Simulation summary

We ran r2SCAN on an O interstitial defect in Cd3 In6 Mg2 [P-1] and found that its Eb of one added O atom is 3.64 eV, its effective volume of one added oxygen atom is 9.5 Å^3 and its change in total magnetization of the cell upon insertion of one O atom is 0.00 Bohr magnetons.

When a F interstitial defect in O2 Sn3 Sr9 [P-3m1] is calculated with the study of a defect (r2SCAN, against HSE06's band edges), the E_f(defect) at EF = (EV + EC)/2 for the most favorable chemical potentials is -0.32 eV and the energy to form the interstitial from its elemental reservoir at a mid-gap Fermi level is -6.68 eV.

When Ga1 O5 V2 [P-1] is calculated with r2SCAN+U, the shear elastic modulus is 91 GPa and the modulus of elasticity is 239 GPa.

We ran r2SCAN on a H interstitial defect in Hf1 N2 Ta1 [Pbcm] and found that its Eb of one added H atom is -0.53 eV, its effective volume of one added hydrogen atom is 2.6 Å^3 and its change in total magnetization of the cell upon insertion of one H atom is 0.00 Bohr magnetons.

When a (10-11)-oriented Au2 Sb3 surface [R-3m] is calculated with r2SCAN+rVV10, the surface energy is 0.6 J m-2.

We ran HSE06 on Bi2 O6 W1 [C2/m] and found that its theoretical direct band gap is 3.33 eV and its theoretical electronic band gap Eg with SOC included is 3.07 eV.

We ran r2SCAN on Ba1 N2 Zr1 [P4/nmm] and found that its shear elastic modulus is 42 GPa and its modulus of elasticity is 113 GPa.

When Fe1 Mo1 O4 [P2/c] is calculated with r2SCAN+U, the bulk modulus B0 is 147 GPa.

When a neutral N vacancy in Ti5Sn2N3 [R-3m] is calculated with r2SCAN, the ΔM_tot per vacancy is 0.00 Bohr magnetons.

We ran DD-RSH-CAM with spin-orbit coupling on KAsSe2 [Cc] and found that its theoretical energy band gap is 2.8 eV.

We ran r2SCAN on sulvanite-type Cu3VTe4 [P-43m] and found that its volumetric mass density is 6.06 g/cm^3, its energy relative to competing phases is -49 meV/atom and its crystal binding energy relative to isolated atoms is 3.48 eV atom⁻¹.

When Cu16 Ni1 O32 Y7 [P1] is calculated with r2SCAN+U, the volumetric mass density is 6.09 g/cm^3 and the energy relative to competing phases is 25 meV/atom.

We ran r2SCAN on a (010)-oriented Ir3 La2 Sn5 surface [Ibam] and found that its non-dissociative H2O adsorption energy with the r2SCAN functional is -0.78 eV.

When Tl2Ir2O7 [Fd-3m] is calculated with r2SCAN, the formation energy per atom is -0.9 eV atom⁻¹.

We ran rev-vdW-DF2 on In2 Mg1 Se4 [R-3m] and found that its net magnetization is 0.0 Bohr magnetons per atom.

We ran r2SCAN+rVV10 on Li2Cu3Ge [R-3m] and found that its net magnetization is 0.0 Bohr magnetons per atom.

We ran r2SCAN+rVV10 on Ba1 Na1 Sn1 [Pnma] and found that its shear elastic modulus is 8 GPa and its modulus of elasticity is 22 GPa.

We ran r2SCAN on In3 Sb3 Zr10 [Fmm2] and found that its net magnetization is 0.0 Bohr magnetons per atom.

We ran r2SCAN+rVV10 on CaIn2Bi [P4/mmm] and found that its elongation of the Wulff shape is 1, its flatness of the minimum-surface-energy crystal shape is 1.145, its area-averaged γ of the equilibrium crystal shape (ECS) is 0.60 J m-2, its formation energy ΔEf for a 5 nm crystallite is -0.329 eV atom⁻¹ and its sphericity (Wulff construction) is 0.93.

When Ba1 O6 Ru2 [P-31m] is calculated with HSE06, the maximum on-site magnetic moment is 1.54 Bohr magnetons, the μ_0M_s is 0.00 T and the energy advantage of parallel spin alignment over the best alternative arrangement is -168 meV per magnetic atom.

We ran r2SCAN on a (103)-oriented Ge2 Ni2 Y1 surface [I4/mmm] and found that its adsorption energy of H2O calculated with the r²SCAN functional is -0.82 eV, its adsorption energy of NH3 calculated with the r²SCAN functional is -1.03 eV and its adsorption energy of H2O relative to that of NH3 at the r²SCAN level is 0.203 eV.

When a (11-2)-oriented ordered LiIn0.5Al0.5Te2 surface [C2] is calculated with r2SCAN+rVV10, the surface energy is 0.5 J m-2.

We ran RPBE on a (10-10)-oriented Ag2 Pr1 Zn3 surface [P6/mmm] and found that its energy of carbon adsorption with the revised Perdew–Burke–Ernzerhof (RPBE) functional is 2.53 eV.

We ran HSE06 on Ca4 O10 Zr3 [Pbca] and found that its theoretical direct band gap is 5.73 eV and its theoretical electronic band gap Eg with SOC included is 5.68 eV.